r2SCAN gives Ca2Mg2As3 [C2/m] a K$_0$ of 52 GPa.
r2SCAN gives triclinic TiMgSiO$_5$ [#1] a K$_0$ of 110 GPa.
r2SCAN gives rhombohedral InAsF$_6$ [#148] a K$_0$ of 20 GPa.
r2SCAN predicts that monoclinic SnAg$_2$F$_8$ [#12] has a K$_0$ of 46 GPa.
r2SCAN predicts that Sr5Si3F [I4/mcm] has a K$_0$ of 39 GPa.
r²SCAN+rVV10 predicts that alpha-BeCl2 [Ibam] has a K$_0$ of 14 GPa.
r2SCAN predicts that Sr2Ni3 [Cmce] has a K$_0$ of 60 GPa.
r2SCAN predicts that tetragonal CuPt$_6$W [#123] has a K$_0$ of 272 GPa.
r2SCAN gives trigonal Sn$_6$RhBa$_2$ [#164] a K$_0$ of 39 GPa.
r2SCAN predicts that ZrMnAu4 [P4/mmm] has a K$_0$ of 143 GPa.
r2SCAN predicts that trigonal Al$_3$Zn$_9$Mo$_2$ [#164] has a K$_0$ of 113 GPa.
r2SCAN predicts that tetragonal Ga$_4$La$_9$ [#87] has a K$_0$ of 40 GPa.
r2SCAN gives monoclinic Y$_6$Ge$_2$PSe$_3$ [#12] a K$_0$ of 76 GPa.
r²SCAN+rVV10 gives monoclinic Ti$_2$RhSe$_6$ [#12] a K$_0$ of 38 GPa.
r2SCAN predicts that MgZrSb [I4/mmm] has a K$_0$ of 72 GPa.
r2SCAN predicts that rhombohedral Ni$_9$ZrSc$_2$ [#166] has a K$_0$ of 177 GPa.